a-InGaZnO4 at a low density of 5.53 g/cm³, O atom (neighbours Ga at 2.00 Å (which has 5 O), In at 2.11 Å (4 O), Zn at 2.14 Å (4 O), In at 2.26 Å (5 O); 2.76 Å from the defect) at an O vacancy (charge +2; the missing O was bonded to 2 In, 1 Ga and 1 Zn; nearest metals Ga at 2.0 Å, Zn at 2.0 Å, In at 2.2 Å, In at 2.7 Å and In at 2.8 Å), 1 eV broadening, energies calibrated against the measured ZnO peak / r2SCAN with half a core hole (remark: not checked against measurements; a learned potential made the glass) / O K-edge XAS peak cross-section (1st of 4 peaks) 0.87 Mb / O K-edge XAS peak cross-section (peak 2 of 4) 1.05 Mb / oxygen K-edge X-ray absorption cross section at peak 3 of 4 0.88 Mb / σ_abs at the 4th of 4 O K-edge maxima 0.57 Mb